Simulation summary

With r2SCAN+rVV10, we obtain for a 180°-twisted bilayer with a lower WSe$_2$ layer on AbA sites and an upper MoSe$_2$ layer on BaB sites (sites lettered from the bottom, anions in capitals, strained to a common lattice, doped by two symmetric gates, carriers at 300 K, atoms held fixed, steps are vacuum above minus below, each extrapolated to the plane midway between the outermost atoms) (remark: this method missed its lab check) a ΔV at n$_h$ = 3×10¹³ cm⁻² of -91.9 mV, a ΔV at n$_h$ = 1×10¹³ cm⁻² of -56.1 mV, a ΔV at n$_h$ = 0.3×10¹³ cm⁻² of -41.4 mV, a potential step at charge neutrality of -34.7 mV, an electrostatic potential difference across the stack at an electron concentration of 0.3×10¹³ cm⁻² of -59.7 mV and an electrostatic potential difference across the stack at an electron concentration of 1×10¹³ cm⁻² of -108.8 mV.

Calculations on 3R-stacked bilayer WS$_2$ (AbA BcB) (stacking listed bottom to top, anions in uppercase, symmetric dual-gate doping, electronic temperature 300 K, fixed atomic positions, step = top minus bottom vacuum potential, both extrapolated to the midplane between the outermost atoms) with r2SCAN+rVV10 (remark: this method missed its lab check) yield a ΔV at n$_h$ = 3×10¹³ cm⁻² of -35.0 mV, a ΔV at n$_h$ = 1×10¹³ cm⁻² of -46.1 mV, a ΔV at n$_h$ = 0.3×10¹³ cm⁻² of -51.0 mV, a potential step at charge neutrality of -53.3 mV, an electrostatic potential difference across the stack at an electron concentration of 0.3×10¹³ cm⁻² of -38.4 mV and an electrostatic potential difference across the stack at an electron concentration of 1×10¹³ cm⁻² of -26.2 mV.